At the r²SCAN+rVV10 level, defect chalcopyrite CdGa2S4 [I-4, tetragonal] shows an enthalpy of formation of -0.84 eV/atom. At the r²SCANh level, La12Ag3InGe4S28 [P3, trigonal] (without spin polarization) shows an enthalpy of formation of -1.78 eV/atom. At the r²SCANh level, LuIn8Ga16Al7O48 [C2, monoclinic] shows an enthalpy of formation of -2.33 eV/atom. At the r²SCAN+rVV10 level, TiGeTe4 [Cmc2_1, orthorhombic] shows an enthalpy of formation of -0.44 eV/atom. At the r2SCAN level, Pt7Sb [Fm-3m, cubic] shows an enthalpy of formation of -0.10 eV/atom. According to HSE06, Ag2MgSiTe4 [I-42m, tetragonal] has an enthalpy of formation of -0.38 eV/atom. According to r²SCAN+rVV10, Y3P2Se [P-3m1, trigonal] has an enthalpy of formation of -2.03 eV/atom. According to r2SCAN, VRu3 [P63/mmc] has an enthalpy of formation of -0.12 eV/atom. At the revTPSS level, MoRu3 [P-6m2, hexagonal] shows an enthalpy of formation of 0.05 eV/atom. According to r2SCAN, Sc15MgC8 [P3m1, trigonal] has an enthalpy of formation of -0.51 eV/atom. According to r²SCAN+rVV10, Rh3Se8 [R-3, rhombohedral] has an enthalpy of formation of -0.47 eV/atom. At the r2SCAN level, Ni5Ge [Cmme, orthorhombic] shows an enthalpy of formation of -0.12 eV/atom. At the r2SCAN level, Ba4AuSn11O16 [P1, triclinic] shows an enthalpy of formation of -1.74 eV/atom. At the r²SCAN+U level, Mg2MnNb2O8 [C2/c] shows an enthalpy of formation of -2.93 eV/atom. According to r2SCAN, CaMoO4 [I4_1/amd, tetragonal] has an enthalpy of formation of -2.71 eV/atom. Measurements on CaMoO4 (I41/a) find a formation enthalpy of -1541.4 kJ/mol (single crystal, 298 K). At the r2SCAN level, La3Ru [Pnma] shows an enthalpy of formation of -0.25 eV/atom. At the r2SCAN level, β-Ga2O3 [C2/m] (no spin) shows an enthalpy of formation of -2.09 eV/atom. Experiment gives Ga2O3 (C2/m) a formation enthalpy of -1083.5 kJ/mol (298 K). At the vdW-DF-cx level, InAsTe3 [R3m] shows an enthalpy of formation of -0.12 eV/atom. According to r2SCAN, Sc4In3Al [Im-3m, cubic] has an enthalpy of formation of -0.48 eV/atom. At the r²SCANh level, Mg8Hg7ZnSi16As32 [I-4] shows an enthalpy of formation of -0.27 eV/atom. At the r²SCAN+rVV10 level, CaGa2S4 [Cccm] shows an enthalpy of formation of -1.31 eV/atom. According to r2SCAN, ZnBeS2 [R3m, rhombohedral] has an enthalpy of formation of -1.05 eV/atom. At the r2SCAN level, Pd5Se8 [F-43m, cubic] shows an enthalpy of formation of -0.30 eV/atom. According to r2SCAN, LaRhGa3 [I4mm, tetragonal] has an enthalpy of formation of -0.77 eV/atom.